First-principles data

crystal & system & functional & remark & core-level W 4f7/2 binding energy (from the Fermi level, calibrated to one measured line) [eV] & core-level W 4f7/2 binding-energy shift (relative to the substrate's own line) [eV] \\
\hline
bare W(110) slab & surface W atom (bonded to 10 W, and to Cl of the adsorbate; level with the adsorbate-free surface's top heavy atom; one of 4 alike) beside reacted SiH2Cl2 (split into SiH2 (on W) and 2 × Cl (on W)), θ = 0.88 nm⁻² & PBEsol ΔSCF on r2SCAN+rVV10 geometries & its lab check passed, but had no case like this; other products may be lower & 31.28 & -0.11 \\